Calculated properties

DFT (r2SCAN) predicts that Pd₂NbIn (space group P4/mmm) has a n(In 5p) per atom summed over filled states of 2.2 and an In 5p-band center vs. E_F (occupied states) of -4.14 eV.

DFT (r2SCAN) gives NiRu₂Ir₃ (space group P2₁/m) a n(Ni 3d) per atom summed over filled states of 8.8, a Ni 3d-band center vs. E_F (occupied states) of -2.10 eV, a n(Ru 4d) per atom summed over filled states of 7.2, a Ru 4d-band center vs. E_F (occupied states) of -3.40 eV, a n(Ir 5d) per atom summed over filled states of 7.8 and an Ir 5d-band center vs. E_F (occupied states) of -3.92 eV.